r²SCAN+rVV10 run on GaN(0001) with three OH and one H2O per four outermost Ga atoms, one on each, surface O atom (bonded to 2 H and Ga; donating 2 H bonds to O; level with the adsorbate-free surface's top heavy atom; one of 2 alike) beside reacted MoF6 (turned into F6MoO (with O from the slab, on Ga)), coverage 0.95 per nm² (remark: the slab has an unscreened polarization field; the surface is metastable, as it has a lower form; other products may be lower) finished: shortest bond length O-H = 1.00 Å, longest bond length O-H = 1.02 Å, bond length O-Ga = 1.92 Å, shortest hydrogen-bond length from H to its acceptor (donated to O) = 1.55 Å